crystal  symmetry  theory  surface energy [J/m²]
orthorhombic Sn3ZnSb2 (001) surface  Pmma, no. 51  r²SCAN+rVV10  0.5